Computed values

O vacancy near the a-Al2O3/ZnO(11-20) interface, at a depth of 0.8 Å in amorphous Al2O3 from interface 2, with 2 Al and 1 Zn nearest neighbors by r2SCAN meta-GGA (remark: one site in one model; includes a wider rearrangement of the stack; not converged with the cell's size; a lower structure may be missing; the same calculation in HSE06 missed its lab check) -> defect effective U parameter centered on charge state +1 -1.26 eV
the aqueous cleavage of the Ge-Si bond of GeH2(OH)-SiH3 (a cluster model of SiGe) by HF with H3O⁺, 3 further explicit waters, etchant at 1 mol/L, its parts already together, direct path with no adduct by ωB97M-V/C-PCM//B3LYP-D4 (remark: this method missed its lab check) -> Gibbs free energy of the transition state (Ge–F formation, Ge–Si cleavage, 3 H transfers) relative to the separated reactants at 25 °C 190.7 kJ/mol, relative free energy of the product complex (PC) at 25 °C, with the sum of the isolated reactants set to zero -17.4 kJ/mol